Calculated properties

| crystal | space group | case | method | remark | cleavage energy E_cl [J m⁻²] |
|---|---|---|---|---|---|
| GaS | R-3m | sheet, 3 layers | r2SCAN+D3(BJ) | - | 0.27 |
| PtS3Se3Sn2 | Cm | two-dimensional structure, 1 ML | r2SCAN+rVV10 | - | 0.29 |
| SbScSeTe2 | R3m | two-dimensional structure, 3-layer-thick film | r2SCAN+D3(BJ) | - | 0.43 |
| In2S5Zn2 | P63mc | two-dimensional structure, 1 ML | PET-OMAD-S+D3(BJ) (machine-learned potential) | - | 0.98 |
| TiPd2Te4Se2 | P3m1 | sheet, 2 layers | PBE+D3(BJ) | - | 0.79 |
| HfSe6Zr2 | C2/m | two-dimensional structure, 1 ML | PBE+D3(BJ) | - | 0.44 |
| PtSTe3Ti | Pm | two-dimensional structure, 2-layer-thick film | PBE+D3(BJ) | - | 0.61 |
| GaSe (gallium(II) selenide) | P-6m2 | two-dimensional structure, 2-layer-thick film | SevenNet-l3i5+D3(BJ) (machine-learned potential) | - | 0.32 |
| PtSe2Te2Ti | Cm | two-dimensional structure, 1 ML | r2SCAN+D3(BJ) | - | 0.41 |
| Ga2SeS | P3m1 | sheet, 2 layers | PET-MAD-S 1.6+D3(BJ) (machine-learned potential) | - | 0.33 |
| CoNbTe2 | P21/c | two-dimensional structure, 1 ML | PBE+D3(BJ) | - | 0.66 |
| BiSbSe3 | Cm | two-dimensional structure, 2-layer-thick film | PBE+D3(BJ) | - | 0.41 |
| InGaSe2 | R3m | sheet, 3 layers | PET-OMAD-S+D3(BJ) (machine-learned potential) | - | 0.50 |
| MoS3SeW | Cm | two-dimensional structure, 2-layer-thick film | PBE+D3(BJ) | - | 0.58 |
| GaInS2 | R3m | two-dimensional structure, 4-layer-thick film | PBE+D3(BJ) | - | 0.31 |
| 1T-cobalt ditelluride | - | two-dimensional structure, 1 ML | vdW-DF-C09 | - | 0.96 |
| In2SeTe | R3m | two-dimensional structure, 3-layer-thick film | PBE+D3(BJ) | - | 0.31 |
| HfSe8Ti2Zr | P2/m | two-dimensional structure, 1 ML | PBE+D3(BJ) | - | 0.49 |
| romarchite (stannous oxide) | - | two-dimensional structure, 2-layer-thick film | DFT (LDA) | - | 0.49 |
| HgPbTe2 | P3m1 | two-dimensional structure, 3-layer-thick film | PET-MAD-S 1.6+D3(BJ) (machine-learned potential) | - | 0.27 |
| BrPZn2 | P3m1 | two-dimensional structure, 1 ML | PBE+D3(BJ) | - | 0.31 |
| MoS2Se2W | Pm | two-dimensional structure, 2-layer-thick film | r2SCAN+D3(BJ) | - | 0.50 |
| GeSSnTe | Amm2 | two-dimensional structure, 1 ML | rev-vdW-DF2 | - | 0.47 |
| WS2 (tungsten disulphide) | P63/mmc | two-dimensional structure, 2-layer-thick film | rev-vdW-DF2 | - | 0.40 |
| HfNCl (hafnium chloronitride) | R-3m | two-dimensional structure, 2-layer-thick film | MACE-MPA-0+D3(BJ) (machine-learned potential) | - | 0.38 |
| ScInSe3 | P3m1 | sheet, 2 layers | r2SCAN+D3(BJ) | - | 0.48 |
| WMoTe4 | Pmma | sheet, 2 layers | rVV10 | - | 0.47 |
| Br6SnZn | R3 | two-dimensional structure, 1 ML | PET-OMAD-S+D3(BJ) (machine-learned potential) | - | 0.30 |
| 2H-SSeW | P63mc | two-dimensional structure, 1 ML | PET-MAD-S 1.6+D3(BJ) (machine-learned potential) | - | 0.47 |
| 1T-CNb2S2 | - | two-dimensional structure, 3-layer-thick film | DFT (LDA) | - | 0.22 |
| 2H-lead diiodide | - | two-dimensional structure, 2-layer-thick film | PBE+D3(BJ) | - | 0.21 |
| orthorhombic chromium diiodide | - | two-dimensional structure, 2-layer-thick film | DFT (LDA) | doubtful | 0.23 |